First-principles data

[HLE16] K4BeBi2 (space group R-3m) (remark: doubtful): orientationally averaged effective hole mass (harmonic average) = 2.567 m_0
[PBEsol] Be2Zn3Se4Te (space group R3m, No. 160): orientationally averaged effective hole mass (harmonic average) = 0.326 m_0
[PBEsol] Al2BiSbO8 (space group Immm, No. 71): orientationally averaged effective hole mass (harmonic average) = 1.281 m_0, modulus of rigidity (Hill average) = 105.3 GPa, polycrystalline Young's modulus (Hill) = 268.1 GPa, frequency of the highest optical mode at Γ in the computed cell = 740.9 1/cm, mixing energy relative to AlBiO4 and AlSbO4 in the Cmmm structure = 6.103 meV atom⁻¹, ν (Hill average) = 0.273
[PBEsol] HfGeO4 (space group Cmmm, No. 65): orientationally averaged effective hole mass (harmonic average) = 1.647 m_0, modulus of rigidity (Hill average) = 114.2 GPa, polycrystalline Young's modulus (Hill) = 293.4 GPa, ν (Hill average) = 0.284, speed of sound (longitudinal, polycrystalline) = 6.905 km s⁻¹
[r2SCAN] CsKAuAs (space group Ama2, No. 40) (remark: doubtful): orientationally averaged effective hole mass (harmonic average) = 2.952 m_0
[optPBE-vdW] MgAlAsO (space group Pca2_1, No. 29): orientationally averaged effective hole mass (harmonic average) = 1.039 m_0
[PBEsol] CaB2SiO6 (space group R-3, No. 148) (remark: doubtful): orientationally averaged effective hole mass (harmonic average) = 2.864 m_0
[BEEF-vdW] Cu2ZnSiO4 (space group C2/m, No. 12) (remark: doubtful): orientationally averaged effective hole mass (harmonic average) = 2.315 m_0
[optB88-vdW] KIrSe2 (space group P-3m1, No. 164): orientationally averaged effective hole mass (harmonic average) = 0.977 m_0, modulus of rigidity (Hill average) = 31.05 GPa, polycrystalline Young's modulus (Hill) = 79.32 GPa, C11 = 112.1 GPa, C12 = 43.86 GPa
[PBEsol] MgZnTiSnO6 (space group R3): orientationally averaged effective hole mass (harmonic average) = 1.474 m_0, modulus of rigidity (Hill average) = 60.82 GPa, polycrystalline Young's modulus (Hill) = 161.2 GPa, C11 = 290.8 GPa, C12 = 136.8 GPa, C13 = 84.99 GPa
[r2SCAN+SOC] CsTlCu2Br2Cl2 (space group C2, No. 5): orientationally averaged effective hole mass (harmonic average) = 2.526 m_0, mixing energy relative to CsTlCu2Cl4 and CsTlCu2Br4 in the I222 structure = 2.77 meV atom⁻¹
[PBEsol] Be2Mg2Se3S (space group Cm, No. 8) (remark: doubtful): orientationally averaged effective hole mass (harmonic average) = 0.499 m_0